DFT results

formula & space group & functional & distance to the next valence band of its spin [eV] \\
\hline
AmGeF$_7$ & P2$_1$, No. 4 & r²SCAN & 0.00 \\